Calculated properties

At the r2SCAN level, an ultrathin sheet of Bi3SbTe6 (under an in-plane biaxial strain of -3%) shows a conduction band minimum below the vacuum level of 3.70 eV.

According to SCAN, Ca2FeMoO6 (space group P21/c) (-1.5% biaxial strain in the (010) plane) (remark: doubtful) has a theoretical direct band gap of 0.806 eV.

According to PBEsol, Ga3InO6 (space group R3) (uniaxial [0001] strain of -1.5%) has a conduction-band effective mass of 0.20 m_e.

At the PBEsol level, WC-type molybdenum mononitride (space group P-6m2) shows a D(E) averaged from about 0.2 eV below to about 0.2 eV above EF of 0.531 states/eV per atom, an average Fermi velocity of 6.407 10⁵ m/s and a ΔE relative to P63mc of 98.93 meV per atom.

According to PBE, Nb4CN3 (space group P3m1) (-2.25% biaxial strain in the (0001) plane, other dimensions held) has a D(E) averaged from about 0.2 eV below to about 0.2 eV above EF of 0.353 states/eV per atom, a strain energy of 19.21 meV per atom and a mean in-plane stress (negative in compression) of -10.51 GPa.

According to PBEsol, GeHf2O6 (space group C222) (under an applied pressure of 2 GPa) (remark: doubtful) has an orientationally averaged effective hole mass (harmonic average) of 2.916 m_e.

At the GW (G0W0 from PBE) level, ZnSiN2 (zinc silicon nitride) (space group R3m) ((0001) plane strained biaxially by +2.4%) shows a theoretical bandgap of 1.66 eV.

At the PBEsol level, an ultrathin sheet of PtSn2SSe5 (under an in-plane biaxial strain of +4.5%) shows a mean nearest-neighbour (NN) spacing of 2.595 angstrom, a vertical height h between the lowest and highest atoms of 3.100 angstrom, a shortest center-to-vertex distance in the Pt coordination polyhedron of 2.462 angstrom and a longest Pt bond length in the first coordination shell of 2.532 angstrom.

At the LDA level, BiAu (space group P3m1) shows a D(E) averaged from about 0.4 eV below to about 0.4 eV above EF of 0.473 states/eV per atom.

At the r2SCAN level, B1 hafnium mononitride ((001) plane strained biaxially by +2.25%) (remark: without LO-TO splitting) shows an ω_max(Γ) of 520 cm⁻¹.

At the SevenNet-0 (machine-learned potential) level, Sn3CaBa2O9 (space group P-3m1) shows a lowest ω_opt(Γ) (< 0 if imaginary) of -152.8 cm⁻¹.

At the PBE level, ScAlO3 (space group R32) (remark: without LO-TO splitting) shows an ω_max(Γ) of 659 cm⁻¹.